[an optimally tuned hybrid (PBE-based)] GeLaS3 in P21/c: tuned share of exact exchange at short range = 28.0 %, spread of the Wannier function that it's tuned on = 2.26 Å²
[an optimally tuned hybrid (PBE-based)] Ag2SSnTe2 in Cmc21: tuned share of exact exchange at short range = 31.4 %, spread of the Wannier function that it's tuned on = 2.98 Å²
[an optimally tuned hybrid (PBE-based)] Cu2GeMgSe4 in Pmn21: tuned share of exact exchange at short range = 25.4 %, spread of the Wannier function that it's tuned on = 4.12 Å²
[an optimally tuned hybrid (PBE-based)] triclinic O3W in P-1: tuned share of exact exchange at short range = 22.0 %, spread of the Wannier function that it's tuned on = 1.12 Å²
[an optimally tuned hybrid (PBE-based)] As2STe2 in R-3m: tuned share of exact exchange at short range = 17.2 %, spread of the Wannier function that it's tuned on = 4.76 Å²
[an optimally tuned hybrid (PBE-based)] rubidium tungsten nitride Rb3W2N5 in I41: tuned share of exact exchange at short range = 15.9 %, spread of the Wannier function that it's tuned on = 2.10 Å²
[an optimally tuned hybrid (PBE-based)] Ca2Hf7O16 in R-3: tuned share of exact exchange at short range = 28.3 %, spread of the Wannier function that it's tuned on = 1.07 Å²
[an optimally tuned hybrid (PBE-based)] La8O26PbSi6Sr in P3: tuned share of exact exchange at short range = 25.2 %, spread of the Wannier function that it's tuned on = 1.24 Å²
[an optimally tuned hybrid (PBE-based)] olivine-type GeLiO4Sc: tuned share of exact exchange at short range = 30.2 %, spread of the Wannier function that it's tuned on = 0.96 Å²
[an optimally tuned hybrid (PBE-based)] zinc molybdenum nitride Zn3MoN4 in Pmn21: tuned share of exact exchange at short range = 15.2 %, spread of the Wannier function that it's tuned on = 1.77 Å²
[an optimally tuned hybrid (PBE-based)] CsGaS2-mC16 in C2/c: tuned share of exact exchange at short range = 31.4 %, spread of the Wannier function that it's tuned on = 2.45 Å²
[an optimally tuned hybrid (PBE-based)] GaInSeTe in P-6m2: tuned share of exact exchange at short range = 31.2 %, spread of the Wannier function that it's tuned on = 3.51 Å²
[an optimally tuned hybrid (PBE-based)] wurtz-stannite AgCd2GaS4: tuned share of exact exchange at short range = 27.9 %, spread of the Wannier function that it's tuned on = 2.56 Å²
[an optimally tuned hybrid (PBE-based)] magnesium zinc telluride Mg2ZnTe3 in Cc: tuned share of exact exchange at short range = 39.9 %, spread of the Wannier function that it's tuned on = 2.82 Å²
[an optimally tuned hybrid (PBE-based)] Cd2Al2O5 in R3m: tuned share of exact exchange at short range = 33.4 %, spread of the Wannier function that it's tuned on = 0.88 Å²
[an optimally tuned hybrid (PBE-based)] 1:2 ordered perovskite Ba3MgO9Ta2: tuned share of exact exchange at short range = 24.7 %, spread of the Wannier function that it's tuned on = 1.53 Å²